Formula, System, Method, Remark, Defect formation energy in charge state +1 [eV], Defect formation energy in charge state 0 [eV], Defect formation energy in charge state -1 [eV]
interstitial H near the SiO2/4H-SiC interfaces on both polar faces (model 3), "1.2 Å into the amorphous SiO2 from interface 1, the Si face, (0001), of 4H-SiC against SiO2, bonded to 1 C at charge +1, bonded to 1 Si at charge -1, Fermi level at the VBM of 4H-SiC, against H2 molecules", HISS, one site in one model; not checked against measurements, -2.26, -0.21, 2.95